Crystal, System, Method, Remark, Bond cleavage energy at 0 K [eV]
gas-phase dissociation Rh(hfac)(C2H4) → Rh(C2H4) + hfac, hfac: hexafluoroacetylacetonato, ωB97M-V//ωB97X-D3(BJ), not checked against measurements, 3.70